Simulation summary

## Li3NbO4 (Pmn21)
mBEEF results
remark: doubtful: it includes the strain energy of another functional's geometry
ΔH_f: -2.73 eV atom⁻¹

## (100)-oriented orthorhombic Ni₂AgSn surface (Ama2, #40), film 4.4 angstroms in thickness
DFT-LDA results
D(E) averaged from about 0.2 eV below to about 0.2 eV above E_F: 0.740 states/eV per atom

## (112̄0)-oriented rhombohedral LiRuO₃ surface (R3c, #161), film 5.0 angstroms in thickness
PBEsol+DMFT results
max. long-lived d moment (PM state): 0.686 μB
largest instantaneous d-shell magnetic moment: 1.808 μB
mass enhancement m*/m: 1.629

## orthorhombic MnRh₆CdIn₄ (Cmmm, #65)
GGA-PBEsol results
total magnetic moment per atom: 0.38 Bohr magnetons per atom

## HfTiPt2Se6Te2 (P1)
PBEsol+DMFT results
max. long-lived d moment (PM state): 0.041 μB
largest instantaneous d-shell magnetic moment: 1.511 μB
mass enhancement m*/m: 1.020

## TiTaNb2C3 (R3m), neutral Ta-on-Ti antisite, 28-atom cell
AM05 results
D(E) averaged from about 0.4 eV below to about 0.4 eV above E_F: 0.469 states/eV per atom

## (001)-oriented tetragonal TiW₂ surface (I4/mmm, #139), film 19.0 angstroms in thickness
MVS results
work function Φ: 3.99 eV

## rhombohedral ZrMoN₂ (R3̄, #148), Nb-for-Zr substitution (site 2 of 2), on 1 of 12 sublattice sites
HSE results
D(E) averaged from about 0.4 eV below to about 0.4 eV above E_F: 0.229 states/eV per atom